Computed values

Within GFN1-xTB (tight binding), InBGaAl2As5 (R3m) is found to have a volume of 21 Å³/atom.
Within PBE, GaAl2As3 (Cmcm) (at 6 GPa) is found to have a volume of 21 Å³/atom.